hydroxylated α-Al2O3(0001) termination with 15.3 μ-OH/nm², Al atom (in C4H10AlO; bonded to O and C, and to 2 O of the surface) of the adsorbed product of the step O-AlEt2* + H2O2 → O-AlEt(OEt)* + H2O (earlier: AlEt3 monomer binds at O-H and loses Et as C2H6), coverage 0.73 per nm² by r²SCAN ΔSCF on r²SCAN+rVV10 geometries (remark: not checked against measurements; the product may have lower forms) -> ΔE_B(Al 2p3/2) vs. gas-phase Al(C2H5)3 (Al bonded to 3 C) -1.51 eV, initial-state part of the Al 2p3/2 shift (relative to Al bonded to 3 C in gaseous AlEt3) -0.78 eV, final-state (screening) part of the Al 2p3/2 shift (relative to Al bonded to 3 C in gaseous AlEt3) -0.73 eV